Calculated properties

When a freestanding sheet of MoWS2Se2 is calculated with PBEsol (remark: doubtful), the IP is 5.90 eV.
When the (11-20) surface of PbSbAsO6 in P312 (10.4 Å film) is calculated with r2SCAN, the IP is 7.54 eV.
We ran PBE on the (010) surface of TaNbO5 in P21/m (7.7 Å film) and found that its IP is 6.51 eV.
We ran PBE on a (11-20) surface slab of InGaN2 (about 8 Å thick (on the ordered crystal's own axes), with As for the outermost In) and found that its IP is 5.11 eV.
We ran PBE on a (10-10)-oriented Rb2SnF6 surface in P-3m1, trigonal (21.4 Å film) and found that its IP is 7.42 eV.
We ran r2SCAN on the (11-20) surface of akimotoite (MgSiO3) in R-3 (9.4 Å film) and found that its IP is 7.00 eV.
When a sheet of MoW2Se3Te3 is calculated with PBE (remark: doubtful), the IP is 5.31 eV.
When a (110)-oriented zinc-blende CdSe surface (17.2 Å film) is calculated with LDA, the IP is 5.85 eV. Experiment gives CdSe (phase not stated) an ionisation energy of 6.62 eV (single crystal, (110) face, 1x1 surface).
We ran PBEsol+D3 on a freestanding sheet of SnSSe in P2/m, monoclinic (5 layers) and found that its IP is 5.97 eV.
When a freestanding sheet of SnGeSe2 in P21/m, monoclinic (1 layer) is calculated with LDA, the IP is 4.74 eV.
When the (001) surface of B-Ta2O5 in C2/c (13.4 Å film) is calculated with r2SCAN, the IP is 8.75 eV.
When a (100)-oriented InGa4As5 surface in Imm2, orthorhombic (6.2 Å film) is calculated with PBE, the IP is 5.00 eV.